Computed values

CsNdMgTe3 (Cmcm) by DFT-PBE -> V/N 40.8 Å³ per atom
Li3Sb5O13 (R3) by DFT-r2SCAN -> V/N 12.9 Å³ per atom
ZnNi9Nb2 (P-3m1) by DFT-PBEsol -> V/N 11.6 Å³ per atom
PtYb2S4 (Cmmm) by DFT-r2SCAN -> V/N 22.8 Å³ per atom
Zn2BaLi2O4 (C2/m) by DFT-r2SCAN -> V/N 12.0 Å³ per atom
TiNaRbO3 (C2/c) by r2SCAN+rVV10 -> V/N 14.6 Å³ per atom
Fe2VO5 (P-1) by r2SCAN+rVV10 -> V/N 10.1 Å³ per atom
BaP2N4 (Imm2) by DFT-r2SCAN -> V/N 13.2 Å³ per atom